Task: estimate the r2SCAN+SOC result for intermetallic Sc5HfCu4 [P4/mmm].
Answer: electronic DOS in a window of about ±0.4 eV centered on the Fermi energy 0.837 states/eV per atom

Task: estimate the PET-MAD-S 1.6 (machine-learned potential) result for gold indium antimonide (Au4InSb) [F-43m].
Answer: largest normal-mode wavenumber at the simulation cell's Brillouin-zone center 195.9 cm^-1

Q: What does HSE06 give for Ti3SiO8 [P3m1] (remark: doubtful)?
A: The direction-averaged hole mass m_h (harmonic mean) is 1.699 m_e.

Task: estimate the TM result for the (100) surface plane of titanium tungsten boride (Ti2WB2) [P4/mbm] (film thickness 6.0 Å).
Answer: theoretical band gap 0.00 eV